- hydroxylated monoclinic HfO2(001), with 7.6 bridging OH per nm², surface Hf atom (bonded to 6 O, and to C of the adsorbate; 1.2 Å below the adsorbate-free surface's top heavy atom) beside intact adsorbed HfCp(NMe2)3, coverage 0.95 per nm²: PBEsol ΔSCF on r²SCAN+rVV10 geometries (remark: its lab check passed, but had no case like this; partly dissociated, with a bond stretched by over 18%; at best metastable, as a reacted form is lower; less sure for a transition metal in a compound) E$_B$(Hf 4f7/2) − E$_B$(substrate Hf 4f7/2) -0.30 eV